AlAuCaSr (Amm2, orthorhombic), neutral Ca vacancy defect, supercell of 24 atoms by DFT-PBEsol → mean density of states in a window of roughly ±0.4 eV centred on EF 0.755 states/eV per atom
ScHfPtPd (F-43m), neutral Sc-on-Hf antisite, 32-atom cell by DFT-r2SCAN → mean density of states in a window of roughly ±0.4 eV centred on EF 0.723 states/eV per atom
AlGa2NP2(100) surface (I-4m2, tetragonal), 5.5 Å thick by AM05 → calculated band gap Eg 0.3 eV
ordered BaGa0.5Al0.5 (R3m, rhombohedral) by DFT-r2SCAN → mean density of states in a window of roughly ±0.4 eV centred on EF 0.757 states/eV per atom
Hf3ZrO (R-3m), Sn substituting for Zr, 1 in 7 by MACE-MPA-0 (machine-learned potential) → substitutional energy -0.4 eV
Sn4MoNb (I4/mcm, tetragonal), Sb atom occupying a Sn lattice site, sublattice concentration 1/16 by rev-vdW-DF2 (remark: doubtful: it includes the strain energy of another functional's geometry) → substitutional energy -0.1 eV
In5Ga3P3As5 (Pmm2), neutral As-on-In antisite (next to 2 As and 2 P), 32-atom cell, from the pure elements by MACE-MPA-0 (machine-learned potential) → ΔEf 1.4 eV
CoMo2W2(010) surface (Cm, monoclinic), 6.3 Å thick by DFT-PBEsol → mean density of states in a window of roughly ±0.2 eV centred on EF 0.970 states/eV per atom, degree of spin polarisation around EF -12.72 %, highest spin moment of any atom 1.145 μB
InFe2Zr2 (P4/mbm, tetragonal), Ta atom occupying a Zr lattice site, sublattice concentration 1/12 by PET-OMat-S (machine-learned potential) → substitutional energy 0.7 eV
InSeO3F (P-1) by vdW-DF3-opt1 → directionally averaged hole effective mass (harmonic mean) 1.809 m₀
CoLaGe2(001) surface (Cmcm, orthorhombic), 10.5 Å thick by DFT-PBEsol → magnetic moment per atom 0.1 μB per atom
WMo3Ge5Si3 (P4mm), neutral W vacancy, 48-atom cell, from the pure elements by DFT-r2SCAN → ΔEf 2.9 eV
Bi5La3Mg (P6_3/mcm, hexagonal), Cd atom occupying a Mg lattice site, sublattice concentration 1/4 by DFT (LDA) → mean density of states in a window of roughly ±0.4 eV centred on EF 0.573 states/eV per atom
MgTe2 (magnesium ditelluride) (Pnnm, orthorhombic), (010) face, 7.0 Å thick by DFT (LDA) (remark: doubtful: it includes the strain energy of another functional's geometry) → surface energy per unit area 0.4 J m-2
alpha-rubidium telluride(010) surface (Pnma, orthorhombic), 11.0 Å thick by DFT-HSE06 → calculated band gap Eg 2.2 eV; vs experiment: bulk Rb2Te (phase not stated): band gap 3.3 eV
Pd8Pt3Mg2 (P-1, triclinic), neutral Pd vacancy defect (next to 2 Mg, 8 Pd and 2 Pt), supercell of 26 atoms by MGGAC → mean density of states in a window of roughly ±0.4 eV centred on EF 0.953 states/eV per atom